Computed values

bare cubic TaN(100), distorted, reaction H2 → H* + H* (with one H going to the surface's N), 10 Pa gas pressure, 1.54 nm² cell; transition-state theory on optB88-vdW//r2SCAN+rVV10 (remark: r2SCAN+rVV10 missed its lab check on barriers; a structure isn't fully relaxed; its electronic state is in doubt; the ideal slab's distortion is peculiar to this cell; with estimated vibrations); log10 k_fwd (k_fwd in s⁻¹, adsorbed reactant) at 250 °C: 6.8
a-HfO2 with an OH site density of 6.7 sites/nm², reaction OH* + imidazole → N2C3H3* + H2O, 10 Pa gas pressure, 1.19 nm² cell; transition-state theory on ωB97M-V//r2SCAN+rVV10 (remark: r2SCAN+rVV10 missed its lab check on sticking probabilities; one patch of a glass that a learned potential made; with estimated vibrations); log10 k_fwd (k_fwd in s⁻¹, adsorbed reactant) at 250 °C: 6.5
amorphous Si3N4 with surface densities of 4.3 NH2 and 4.3 NH per nm², reaction N-H* + HfCp(NMe2)3 → N-Hf(C5H5)(NMe2)2* + HNMe2 (HfCp(NMe2)3 = (cyclopentadienyl)tris(dimethylamido)hafnium) at a full inhibitor layer of benzenethiol (bound by PhSH + NH2* → C6H5S* + NH3; 3.4 per nm²), 10 Pa gas pressure, 1.16 nm² cell; transition-state theory on optB88-vdW//r2SCAN+rVV10 (remark: not checked against measurements; from a constrained structure, not a true saddle; its edge-sharing tetrahedra may be unusually reactive; one patch of a glass that a learned potential made; the slab has a lower form; with estimated vibrations); log10 k_fwd (k_fwd in s⁻¹, adsorbed reactant) at 250 °C: -59.0
a-Al2O3 with an OH site density of 7.2 sites/nm², reaction Mo(cht)(CO)3 → Mo(cht)(CO)2* + CO (Mo(cht)(CO)3 = tricarbonyl(cycloheptatriene)molybdenum) at a full inhibitor layer of bis(dimethylamino)dimethylsilane (bound by SiMe2(NMe2)2 + H* → SiC4H12N* + C2H7N; 1.8 per nm²), 10 Pa gas pressure, 1.11 nm² cell; transition-state theory on rev-vdW-DF2//r2SCAN+rVV10 (remark: not checked against measurements; from a constrained structure, not a true saddle; one patch of a glass that a learned potential made; the constraint may raise the top; the slab has a lower form; with estimated vibrations); log10 k_fwd (k_fwd in s⁻¹, adsorbed reactant) at 250 °C: -13.0
Si(100)-(2×1) with two H per dimer, one on each dimer atom, reaction Si-H* + HfCpCl3 → Si-HfCl3* + CpH (HfCpCl3 = trichloro(cyclopentadienyl)hafnium), 10 Pa gas pressure, 1.18 nm² cell; transition-state theory on optB88-vdW//r2SCAN+rVV10 (remark: r2SCAN+rVV10 missed its lab check on sticking probabilities; the saddle may be that of another motion; with estimated vibrations); log10 k_fwd (k_fwd in s⁻¹, adsorbed reactant) at 250 °C: -7.0
clean Cu(100), reaction aniline → C6H6N* + H* (by C-H scission), 10 Pa gas pressure, 1.01 nm² cell; transition-state theory on rev-vdW-DF2//r2SCAN+rVV10 (remark: this method missed its lab check on sticking probabilities; with estimated vibrations); log10 k_fwd (k_fwd in s⁻¹, adsorbed reactant) at 250 °C: 1.4
clean Mo(110), reaction MoO2Cl2 → MoO2Cl* + Cl* at a full inhibitor layer of phenol (bound by phenol → C6H5O* + ½ H2; 2.6 per nm²), 10 Pa gas pressure, 1.54 nm² cell; transition-state theory on optB88-vdW//r2SCAN+rVV10 (remark: not checked against measurements; from a constrained structure, not a true saddle; with estimated vibrations); log10 k_fwd (k_fwd in s⁻¹, adsorbed reactant) at 400 °C: 6.0
clean W(110), reaction SiH3(NiPr2) → SiH3* + NiPr2* (SiH3(NiPr2) = (diisopropylamino)silane) at a full inhibitor layer of butanethiol (bound by BuSH → C4H9* + S* + ½ H2; 2.7 per nm²), 10 Pa gas pressure, 1.48 nm² cell; transition-state theory on rev-vdW-DF2//r2SCAN+rVV10 (remark: not checked against measurements; an unconfirmed saddle; the inhibitors move aside, over an unknown barrier; with estimated vibrations); log10 k_fwd (k_fwd in s⁻¹, adsorbed reactant) at 250 °C: -3.6
a-SiO2 with an OH site density of 4.1 sites/nm², reaction [C11H19O2]* + MoCl5 → Cl* + [C11H19O2]MoCl4* at a full inhibitor layer of 2,2,6,6-tetramethyl-3,5-heptanedione (enol) (bound by Hthd + OH* → C11H19O2* + H2O; 1.4 per nm²), less one molecule per cell,, 10 Pa gas pressure, 1.45 nm² cell; transition-state theory on HSE06-D3(BJ)//r2SCAN+rVV10 (remark: not checked against measurements; from a constrained structure, not a true saddle; one patch of a glass that a learned potential made; the slab has a lower form; with estimated vibrations); log10 k_fwd (k_fwd in s⁻¹, adsorbed reactant) at 400 °C: -19.8
clean Ru(0001), reaction HfCl4 → HfCl3* + Cl* at a full inhibitor layer of hexanethiol (bound by HexSH → C6H13S* + ½ H2; 5.7 per nm²), less one molecule per cell,, 10 Pa gas pressure, 1.57 nm² cell; transition-state theory on rev-vdW-DF2//r2SCAN+rVV10 (remark: not checked against measurements; from a constrained structure, not a true saddle; the inhibitors move aside, over an unknown barrier; the top may be a constrained point on the way into the layer; with estimated vibrations); log10 k_fwd (k_fwd in s⁻¹, adsorbed reactant) at 250 °C: 0.0
native copper oxide modeled as Cu2O(100) with 5.6 bridging OH nm⁻², reaction Zr(NMe2)4 → Zr(NMe2)3* + NMe2* (with further changes of bonds; Zr(NMe2)4 = tetrakis(dimethylamido)zirconium), 10 Pa gas pressure, 1.43 nm² cell; transition-state theory on HSE06-D3(BJ)//r2SCAN+rVV10 (remark: r2SCAN+rVV10 missed its lab check on sticking probabilities; crowded by its periodic images; includes a rearrangement of the surface; the saddle may be that of another motion; with estimated vibrations); log10 k_fwd (k_fwd in s⁻¹, adsorbed reactant) at 250 °C: 6.7
bare C54-TiSi2(001), reaction Ru(tmm)(CO)3 → Ru(tmm)(CO)2* + CO* (Ru(tmm)(CO)3 = tricarbonyl(trimethylenemethane)ruthenium) at a full inhibitor layer of butanethiol (bound by BuSH → C4H9S* + H*; 5.1 per nm²), less one molecule per cell,, 1.57 nm² cell, gas at 10 Pa; transition-state theory on optB88-vdW//r2SCAN+rVV10 (remark: not checked against measurements; from a constrained structure, not a true saddle; the slab has a lower form; with estimated vibrations); log10 k_fwd (k_fwd in s⁻¹, adsorbed reactant) at 250 °C: -2.0
TiN(100) (clean surface), reaction Mo(MeCp)(CO)2(NO) → Mo(MeCp)(CO)2(NO)* (between the inhibitors; Mo(MeCp)(CO)2(NO) = dicarbonyl(methylcyclopentadienyl)(nitrosyl)molybdenum) at a full inhibitor layer of bis(dimethylamino)dimethylsilane (bound by SiMe2(NMe2)2 → SiC4H12N* + C2H6N*; 1.1 per nm²), 10 Pa gas pressure, 1.78 nm² cell; transition-state theory on rev-vdW-DF2//r2SCAN+rVV10 (remark: not checked against measurements; from a constrained structure, not a true saddle; its electronic state is in doubt; the top may be a constrained point on the way into the layer; with estimated vibrations); log10 k_fwd (k_fwd in s⁻¹, adsorbed reactant) at 250 °C: 3.9
a-TiO2 with an OH site density of 4.1 sites/nm², reaction O-H* + Ru(cymene)(chd) → O-Ru(chd)(cymene·H)* (Ru(cymene)(chd) = (1,3-cyclohexadiene)(p-cymene)ruthenium), 10 Pa gas pressure, 1.46 nm² cell; transition-state theory on optB88-vdW//r2SCAN+rVV10 (remark: r2SCAN+rVV10 missed its lab check on sticking probabilities; a lower path may exist; one patch of a glass that a learned potential made; with estimated vibrations); log10 k_fwd (k_fwd in s⁻¹, adsorbed reactant) at 250 °C: -1.8